tetragonal Zr3SnO8 (#121); SevenNet-0 (machine-learned potential) (remark: doubtful: the cell and its end members may not have kept one structure); ΔE_mix vs. P42/nmc ZrO2 and P42/nmc SnO2: -11.01 meV/atom
BePb3S3Se (R3m); DFT (PBEsol) (remark: without LO-TO splitting); highest phonon wavenumber at q = 0 (without LO–TO splitting): 322 1/cm
triclinic Sc2AsPSe8 (#1), constrained to the Au2AsPSe8 lattice; DFT-LDA (remark: doubtful: the gap is so narrow that the bands may be crossed or inverted); calculated bandgap energy: 0.06 eV
orthorhombic YNiGe2 (#38); PET-OMat-S (machine-learned potential) (remark: without LO-TO splitting); highest phonon wavenumber at q = 0 (without LO–TO splitting): 337 1/cm